Simulation summary

Within ωB97X-D3(BJ), gaseous WCp(CO)2(NO)⁺ (doublet, cation of: dicarbonyl(cyclopentadienyl)(nitrosyl)tungsten) is found to have a C–W–N valence angle of 90 deg and a θ(Cp-W-N) of 126 deg.